Computed values

r²SCAN gives Ba2Sr2HfZr3O12 in P21/c a formation energy of -3.60 eV per atom.